Computed values

Calculations on an O atom (bonded to 2 Ga and 1 Zn; 3.15 Å from the defect) at interstitial H (charge -1; as a hydroxyl; nearest metals Ga at 2.5 Å, Zn at 2.6 Å, Zn at 2.8 Å, Zn at 2.8 Å and Ga at 3.1 Å) in amorphous Ga-Zn-O with Ga:Zn = 1:1 with HSE06 on r2SCAN geometries (remark: such values missed their lab check; a learned potential made the glass; metals trap two of the electrons; includes a lasting rearrangement of the glass) yield a quadrupole coupling C_Q of ¹⁷O of 5.86 MHz.